DFT results

Q: What does GGA-PBEsol give for LaMnNP (P4/nmm)?
A: The elastic stiffness constant C13 is 111.4 GPa, the elastic stiffness constant C33 is 279.6 GPa, the elastic stiffness constant C44 is 86.23 GPa, the maximum spin magnetic moment on a single atom is 1.444 Bohr magnetons, the magnetocrystalline anisotropy energy (MAE, easy axis positive) is 0.109 meV per atom and the magnetocrystalline anisotropy constant K (K > 0 for an easy axis) is 1.206 MJ/m³.

Task: estimate the r²SCAN result for ZrTiNi2Si2 (P-4m2) (at the lattice parameters of ZrTiPt2Si2).
Answer: elastic stiffness constant C13 34.51 GPa, elastic stiffness constant C33 149.1 GPa, elastic stiffness constant C44 63.49 GPa, Poisson's ratio νH in the Hill approximation 0.170, longitudinal sound velocity vl (polycrystalline) 5.674 km/s and transverse elastic wave velocity in the polycrystal 3.578 km/s

Task: estimate the GGA-PBEsol result for KBaSb (P-62m).
Answer: elastic stiffness constant C13 15.00 GPa, elastic stiffness constant C33 45.31 GPa, elastic stiffness constant C44 15.01 GPa, Poisson's ratio νH in the Hill approximation 0.263, longitudinal sound velocity vl (polycrystalline) 3.176 km/s and transverse elastic wave velocity in the polycrystal 1.802 km/s

Q: What does r²SCAN give for NbAg (P4/nmm)?
A: The elastic stiffness constant C13 is 96.56 GPa, the elastic stiffness constant C33 is 200.4 GPa, the elastic stiffness constant C44 is 67.49 GPa and the Poisson's ratio νH in the Hill approximation is 0.343.